DFT results

Formula; System; Method; Remark; EDW [mJ/m²]
180° polarization domain wall on (10-10) in wurtzite-structure AgI; zigzag polarity-inversion boundary (IDB*), +3% strain along both axes perpendicular to the polar axis; PBEsol; "not checked against measurements; the functionals may have ended in unlike forms of the wall"; 33.2